CaY2TiP4 (space group P2/m) was studied in MACE-MPA-0 (machine-learned potential), where its volume equals 21.1 Å³ per atom.

Within PBEsol, GaScRbF7 (space group Amm2) is found to have a volume of 13.4 Å³ per atom.

neon (space group P6_3/mmc) was studied in LDA, where its volume equals 14.3 Å³ per atom.

Within MS0, Lu2Zr2S7 (space group Fd-3m) is found to have a volume of 23.0 Å³ per atom.